Computed values

r2SCAN+rVV10 shifted to the HSE06 gap predicts that Tl2CuCdCl6 (space group I4/m, #87) has an ordinary-ray index of refraction at a wavelength of 589 nm of 2.37 and a c-axis refractive index at 589 nm of 2.15. r2SCAN+rVV10 predicts that Ba2AlSb2 (space group Ibam, #72) has a mean imaginary part of the interband dielectric function from 800 to 2500 nm of 7.4. DFT (r2SCAN) gives Ca2PdAs2 (space group C2/m, #12) an elastic constant C11 of 111 GPa, an elastic constant C12 of 38.9 GPa, an elastic constant C13 of 43.7 GPa, an elastic constant C22 of 132 GPa, an elastic constant C23 of 40.0 GPa and an elastic constant C33 of 98.8 GPa. DFT (r2SCAN) predicts that LaNiCu4 (space group P-6m2, #187) has a plasma frequency of 4.03 eV, a r.m.s. Fermi speed of 4.49 ×10⁵ m/s, a ρ0λ product of 14.7 ×10⁻¹⁶ Ω m², a lowest free-carrier plasma energy of 3.30 eV, a Drude plasma energy (maximum over directions) of 5.18 eV and a resistivity × MFP along the best axis of 9.62 ×10⁻¹⁶ Ω m².